## monoclinic Hf2V (C2/m)
DFT-PBEsol results
⟨d⟩ from the V site to its 8 NNs: 2.792 Å

## Cu3Fe2Co (Pm), at 6 GPa
DFT-PBEsol results
net spin moment: 1.05 μB per atom

## CrZn3 (I4/mmm)
DFT-PBEsol results
speed of sound (shear waves, polycrystal): 2.821 km s⁻¹
Debye temperature (elastic): 392.6 K

## orthorhombic Au6ZnGa (Cmmm)
vdW-DF3-opt2 results
DOS near E_F (about ±0.4 eV): 0.282 states/eV per atom

## hexagonal ScTi2B6 (P6/mmm)
DFT-PBEsol results
C33: 441.2 GPa
C44: 250.9 GPa
Poisson's ratio ν_H in the Hill approximation: 0.113
longitudinal sound velocity v_l (polycrystalline): 11.60 km s⁻¹
speed of sound (shear waves, polycrystal): 7.663 km s⁻¹
Debye temperature (elastic): 1209 K

## Ba2MgUO6 (Fm-3m)
DFT-r2SCAN results
mean electronic dielectric constant ε_∞: 4.066
isotropically averaged refractive index n(λ → ∞): 2.016
birefringence Δn (n_e − n_o): 0.000

## cubic Ir7Ge (Fm-3m)
SevenNet-l3i5 (machine-learned potential) results
remark: without LO-TO splitting
ω_max(Γ): 165 cm^-1

## orthorhombic RuAl2 (Cmcm)
DFT-r2SCAN results
DOS near E_F (about ±0.2 eV): 0.327 states/eV per atom
Voigt–Reuss–Hill shear modulus: 101.1 GPa
VRH-averaged elastic modulus E: 255.4 GPa
relative energy vs. the Fddd polymorph: 84.80 meV/atom
Poisson's ratio ν_H in the Hill approximation: 0.263
longitudinal sound velocity v_l (polycrystalline): 7.101 km s⁻¹

## tetragonal Ca2IrO4 (I4/mmm)
DFT-r2SCAN results
DOS near E_F (about ±0.2 eV): 0.496 states/eV per atom

## monoclinic RhCuF6 (C2/m), C2/m-ordered, unlike-pair fraction 100%
r2SCAN+rVV10 results
V/N: 12.2 Å^3/atom

## trigonal RhTeBr (P3m1)
r2SCAN+rVV10 results
remark: doubtful
direction-averaged hole mass m_h (harmonic mean): 1.556 m_e

## monoclinic La2Ni4Sb2CN (C2/m), uniaxial [010] strain of -1.5%
PET-OMAD-S (machine-learned potential) results
elastic strain energy: 1.630 meV/atom
applied uniaxial stress (σ > 0 for tension): -2.171 GPa

## trigonal NaCaScF6 (P3)
DFT-r2SCAN results
formation enthalpy: -3.98 eV per atom

## tetragonal Ag4Cu3Al (I4/mmm), uniaxial [001] strain of +3.6%
DFT-r2SCAN results
V/N: 14.9 Å^3/atom

## monoclinic Cu4Zn2SiGeSe6Te2 (Pm)
DFT-HSE06 results
V/N: 23.1 Å^3/atom

## rhombohedral BeMg3S2Te2 (R3m)
SG4 results
C13: 33.19 GPa
C33: 90.80 GPa
C44: 10.72 GPa
Poisson's ratio ν_H in the Hill approximation: 0.354
longitudinal sound velocity v_l (polycrystalline): 4.646 km s⁻¹
speed of sound (shear waves, polycrystal): 2.210 km s⁻¹